* otherwise hydrogen-terminated Si(110) surface, reaction H2S(g) → SH* + H* (dissociative adsorption) at two bonded surface atoms (bare Si and bare Si), 1.25 nm² cell: HSE06-D3(BJ)//r2SCAN+rVV10 with a CCSD(T) cluster correction (remark: not checked against measurements) ΔE_ads before reaction (negative if bound) -0.80 eV, energy of reaction, from isolated reactants to product -2.77 eV